tetragonal yttrium nitride Y₃N (I4/mmm) / r2SCAN / largest atomic magnetic moment 0.29 Bohr magnetons / saturation magnetic polarisation Js 0.00 T / absolute value of the spin polarization at EF 0.00 %
monoclinic lanthanum niobium oxide LaNb₂O₆ (C2/m) / r2SCAN+DMFT at 600 K, paramagnetic / effective mass enhancement from dynamical mean-field theory 1.11 / coefficient of the T-linear electronic heat capacity per formula unit in DMFT 1.8 mJ/(mol K²) / largest equal-time local moment ⟨m_z²⟩^(1/2) from dynamical mean-field theory (DMFT) 1.39 Bohr magnetons / largest long-lived local moment along one axis in paramagnetic DMFT 0.05 Bohr magnetons / band gap of the paramagnetic state from DMFT 0.0 eV
perovskite lanthanum indate / G0W0 with the Bethe-Salpeter equation (from r2SCAN) / theoretical optical band gap (G0W0-BSE) 4.47 eV / lowest zero-momentum exciton energy EX (G0W0/BSE) 4.47 eV / theoretical electron–hole binding energy counted in the optical gap E_opt 0.26 eV
monoclinic gold indium molybdenum sulfide AuInMoS₄ (P2) / r2SCAN+rVV10 / cell volume per atom 22.8 Å³/atom
monoclinic praseodymium zinc tungsten nitride PrZn₃WN₅ (P2₁) / r2SCAN / cell volume per atom 13.6 Å³/atom
trigonal scandium gallium oxide Sc₃GaO₄ (P-3m1) / r2SCAN / D_calc 3.73 g/cm³ / ΔE vs. competing phases 346 meV/atom / atomisation energy per atom 6.24 eV/atom / Fermi-level density of states 0.19 per eV per atom
monoclinic iron indium oxide Fe₃InO₆ (Pc) / r2SCAN / formation enthalpy -1.69 eV/atom
Pd4SnH2 (C2) / r2SCAN+DMFT at 600 K with a fixed double counting, paramagnetic / band gap of the paramagnetic state from DMFT 0.0 eV / effective mass enhancement from dynamical mean-field theory 1.03 / coefficient of the T-linear electronic heat capacity per formula unit in DMFT 2.7 mJ/(mol K²) / largest equal-time local moment ⟨m_z²⟩^(1/2) from dynamical mean-field theory (DMFT) 0.68 Bohr magnetons / largest long-lived local moment along one axis in paramagnetic DMFT 0.01 Bohr magnetons
monoclinic aluminum chromium oxide Al₈Cr₃O₁₅ (P2/m) / r2SCAN+U / shear modulus μ 80 GPa / elastic modulus 211 GPa
rhombohedral intermetallic LuScVFe₃ (R3m), (01-12) surface plane / r2SCAN / E_surf 2.00 J m-2
monoclinic intermetallic MgTa (P2₁/m) / r2SCAN / magnetization M 0.00 Bohr magnetons per atom
MgHg2Se3 (Imm2) / r2SCAN+rVV10 / cell volume per atom 27.9 Å³/atom